Q: What does DFT-PBE give for AuIn2Sn2 in Fmm2?
A: The density of states within about 0.2 eV of the Fermi level is 0.442 states/eV per atom.

Q: What does DFT-PBE give for the (10-10) zirconium nitride surface in P63/mmc (11.1 Å film)?
A: The density of states within about 0.2 eV of the Fermi level is 0.404 states/eV per atom.

Q: What does PBE+D3(BJ) give for MoPI in P63mc?
A: The density of states within about 0.2 eV of the Fermi level is 0.255 states/eV per atom.

Task: estimate the DFT (LDA) result for a (111)-oriented film of Ag3Mg (about 7 Å thick, with Ti for the outermost Mg) (remark: doubtful).
Answer: density of states within about 0.2 eV of the Fermi level 1.132 states/eV per atom

Task: estimate the WC result for B2 ScAg.
Answer: density of states within about 0.2 eV of the Fermi level 0.837 states/eV per atom and mean Fermi velocity 4.393 10⁵ m/s

Task: estimate the DFT-PBE result for the (1 1 0) gold surface in Fm-3m (4.3 Å film).
Answer: density of states within about 0.2 eV of the Fermi level 0.333 states/eV per atom

Q: What does WC give for the (001) surface of CuAuSn in I4/mmm (6.5 Å film)?
A: The density of states within about 0.2 eV of the Fermi level is 0.321 states/eV per atom.

Task: estimate the DFT-PBEsol result for the (11-20) BiSb3 surface in R3m (4.4 Å film).
Answer: density of states within about 0.2 eV of the Fermi level 0.294 states/eV per atom

Task: estimate the DFT-PBE result for the (11-20) WTaN2 surface in P-6m2 (4.4 Å film).
Answer: density of states within about 0.2 eV of the Fermi level 0.878 states/eV per atom

Task: estimate the WC result for the (0 1 0) titanium monosilicide surface in Cmmm (6.2 Å film).
Answer: density of states within about 0.2 eV of the Fermi level 0.761 states/eV per atom

Task: estimate the PBE+D3(BJ) result for a sheet of YCBr in C2/m (1 layer).
Answer: density of states within about 0.2 eV of the Fermi level 0.267 states/eV per atom

Task: estimate the DFT-PBE result for the (1 1 0) B2 nickel monoaluminide surface in Pm-3m (6.1 Å film).
Answer: density of states within about 0.2 eV of the Fermi level 0.557 states/eV per atom

Q: What does DFT-r2SCAN give for the (1 0 1) AlZr2 surface in I4/mcm (8.5 Å film)?
A: The density of states within about 0.2 eV of the Fermi level is 1.070 states/eV per atom.

Task: estimate the DFT-PBE result for a (010)-oriented film of MnNb (about 11 Å thick ({110} on the underlying cubic axes), with Fe for the outermost Mn).
Answer: density of states within about 0.2 eV of the Fermi level 1.004 states/eV per atom, spin polarisation near the Fermi level 18.06 % and largest spin moment on one atom 1.599 μB

Task: estimate the DFT-PBEsol result for the (11-20) SnAgAu2 surface in P-6m2 (6.3 Å film).
Answer: density of states within about 0.2 eV of the Fermi level 0.384 states/eV per atom

Task: estimate the DFT-PBEsol result for a (10-10)-oriented film of BiRh (about 7 Å thick, with Mg for the outermost Bi) (remark: doubtful).
Answer: density of states within about 0.2 eV of the Fermi level 0.595 states/eV per atom